DFT (PBEsol) predicts that a Si atom occupying an In lattice site (next to 4 Sb) in In2Ga4AsSb5 in Pm (1 out of 4) has a unit cell dimension a of 7.523 Å, a b-axis lattice constant of 4.364 Å, a cell parameter along the c axis of 10.65 Å, an average distance from the dopant site to its 4 nearest neighbors of 2.608 Å and a relative change in mean atomic volume of -1.255 %.
DFT (PBEsol) gives Sr2NbPbO6 in P4/mmm a unit cell dimension a of 4.163 Å, a cell parameter along the c axis of 8.410 Å, a calculated density of 6.509 g/cc, an average nearest-neighbour interatomic distance of 2.206 Å and an avg. distance from Pb to its 6 NNs of 2.150 Å.
DFT (PBEsol) predicts that ordered Mg0.5Cd0.5Sn0.5Si0.5O3 in R3 has a unit cell dimension a of 5.125 Å and a cell parameter along the c axis of 14.02 Å.
DFT (PBEsol) predicts that Ga5P4Sb in I-4m2 has a unit cell dimension a of 3.938 Å, a cell parameter along the c axis of 27.84 Å, a calculated density of 4.570 g/cc, an average nearest-neighbour interatomic distance of 2.394 Å and a minimum atomic pair distance r_min of 2.373 Å.